First-principles data

[r2SCAN] Sc2TiZn6 (space group P6/mmm): mean Bader atomic volume of scandium = 11.6 Å³, mean Bader atomic volume of titanium = 12.5 Å³, mean Bader atomic volume of zinc = 18.5 Å³
[r2SCAN] Ru5V4Hf (space group P4/mmm, tetragonal): mean Bader atomic volume of hafnium = 13.9 Å³, mean Bader atomic volume of vanadium = 9.2 Å³, mean Bader atomic volume of ruthenium = 18.1 Å³
[r2SCAN] AlGaY2C (space group P4/mmm, tetragonal): mean Bader atomic volume of yttrium = 16.1 Å³, mean Bader atomic volume of gallium = 32.2 Å³, mean Bader atomic volume of aluminum = 12.0 Å³, mean Bader atomic volume of carbon = 20.2 Å³
[r2SCAN] SnGaPd2Ba (space group P4/nmm, tetragonal): mean Bader atomic volume of barium = 25.3 Å³, mean Bader atomic volume of palladium = 23.5 Å³, mean Bader atomic volume of gallium = 17.6 Å³, mean Bader atomic volume of tin = 23.8 Å³
[r2SCAN] La8Rh5Cu (space group I-4): mean Bader atomic volume of lanthanum = 24.0 Å³, mean Bader atomic volume of rhodium = 29.8 Å³, mean Bader atomic volume of copper = 26.9 Å³
[r2SCAN] NiCoTi4As2 (space group Pm, monoclinic): mean Bader atomic volume of titanium = 10.5 Å³, mean Bader atomic volume of cobalt = 17.1 Å³, mean Bader atomic volume of nickel = 17.1 Å³, mean Bader atomic volume of arsenic = 21.1 Å³
[r2SCAN] Au3SnBi (space group P21/c): mean Bader atomic volume of gold = 22.8 Å³, mean Bader atomic volume of tin = 22.3 Å³, mean Bader atomic volume of bismuth = 24.1 Å³
[r2SCAN] Au4CuMg3 (space group P4/mmm, tetragonal): mean Bader atomic volume of magnesium = 5.6 Å³, mean Bader atomic volume of copper = 11.8 Å³, mean Bader atomic volume of gold = 26.2 Å³
[r2SCAN] NiAu3 (space group I4/mmm): mean Bader atomic volume of nickel = 11.4 Å³, mean Bader atomic volume of gold = 17.3 Å³
[r2SCAN] CdK2RbF5 (space group Immm, orthorhombic): mean Bader atomic volume of rubidium = 27.8 Å³, mean Bader atomic volume of potassium = 19.6 Å³, mean Bader atomic volume of cadmium = 13.5 Å³, mean Bader atomic volume of fluorine = 17.0 Å³
[r2SCAN] Sn3Pt4PdBa2 (space group P-4m2, tetragonal): mean Bader atomic volume of barium = 25.0 Å³, mean Bader atomic volume of palladium = 20.3 Å³, mean Bader atomic volume of platinum = 25.8 Å³, mean Bader atomic volume of tin = 20.5 Å³
[r2SCAN] LiP (space group P2_1/c, monoclinic): mean Bader atomic volume of lithium = 3.7 Å³, mean Bader atomic volume of phosphorus = 27.6 Å³
[r2SCAN] solongoite (Ca2B3O8H4Cl): mean Bader atomic volume of calcium = 11.9 Å³, mean Bader atomic volume of hydrogen = 2.1 Å³, mean Bader atomic volume of boron = 1.3 Å³, mean Bader atomic volume of oxygen = 14.4 Å³, mean Bader atomic volume of chlorine = 28.8 Å³
[r2SCAN] Sn2Ti4N (space group I4/mmm, tetragonal): mean Bader atomic volume of titanium = 11.6 Å³, mean Bader atomic volume of tin = 30.8 Å³, mean Bader atomic volume of nitrogen = 11.2 Å³
[r2SCAN] olivine Mg2GeO4: mean Bader atomic volume of magnesium = 4.7 Å³, mean Bader atomic volume of germanium = 7.8 Å³, mean Bader atomic volume of oxygen = 14.7 Å³
[r2SCAN] ZnAl (space group R-3m): mean Bader atomic volume of zinc = 16.6 Å³, mean Bader atomic volume of aluminum = 14.0 Å³
[r2SCAN] ScHo3O6 (space group R-3, rhombohedral): mean Bader atomic volume of holmium = 13.5 Å³, mean Bader atomic volume of scandium = 8.3 Å³, mean Bader atomic volume of oxygen = 14.9 Å³
[r²SCAN+rVV10] ordered SnSe0.5S1.5 (space group Pm, monoclinic): mean Bader atomic volume of tin = 15.0 Å³, mean Bader atomic volume of selenium = 30.1 Å³, mean Bader atomic volume of sulfur = 27.8 Å³
[r²SCAN+rVV10] NaAg2PtBr8 (space group P2/m): mean Bader atomic volume of sodium = 9.2 Å³, mean Bader atomic volume of silver = 19.2 Å³, mean Bader atomic volume of platinum = 16.0 Å³, mean Bader atomic volume of bromine = 32.2 Å³
[r²SCAN+rVV10] C14H18O8 (space group P21): mean Bader atomic volume of carbon = 7.9 Å³, mean Bader atomic volume of hydrogen = 6.2 Å³, mean Bader atomic volume of oxygen = 15.9 Å³
[r2SCAN] Cd2Cu2Sr3P4 (space group P-3m1, trigonal): mean Bader atomic volume of strontium = 18.5 Å³, mean Bader atomic volume of copper = 17.5 Å³, mean Bader atomic volume of cadmium = 20.0 Å³, mean Bader atomic volume of phosphorus = 28.2 Å³
[r2SCAN] Al2Pd2NiFeTi2 (space group P-4m2, tetragonal): mean Bader atomic volume of titanium = 9.6 Å³, mean Bader atomic volume of iron = 16.1 Å³, mean Bader atomic volume of nickel = 16.3 Å³, mean Bader atomic volume of palladium = 21.6 Å³, mean Bader atomic volume of aluminum = 8.0 Å³
[r²SCAN+rVV10] C22H28Cd3N2O14P2 (space group P-1): mean Bader atomic volume of nitrogen = 8.4 Å³, mean Bader atomic volume of hydrogen = 5.5 Å³, mean Bader atomic volume of cadmium = 15.2 Å³, mean Bader atomic volume of carbon = 8.2 Å³, mean Bader atomic volume of phosphorus = 3.4 Å³, mean Bader atomic volume of oxygen = 15.9 Å³
[r2SCAN] In2La2Ge (space group Cmcm, orthorhombic): mean Bader atomic volume of lanthanum = 26.3 Å³, mean Bader atomic volume of indium = 29.4 Å³, mean Bader atomic volume of germanium = 32.2 Å³